r2SCAN ΔSCF predicts that substitutional Cl on the Se site neighboring substitutional Cl on the Se site in 2H-tungsten diselenide (2H polytype, at the measured lattice, charge 0, atom: W with 2 Cl at 2.52 to 2.53 Å, 4 Se at 2.55 Å and 2 W at 2.92 Å, 2.5 Å from the defect) (remark: such values missed their lab check, which had only other elements) has a core-level W 4f binding-energy shift (relative to the perfect crystal) of 0.30 eV, an initial-state part of the W 4f shift (relative to the perfect crystal) of 0.39 eV and a final-state (screening) part of the W 4f shift (relative to the perfect crystal) of -0.09 eV.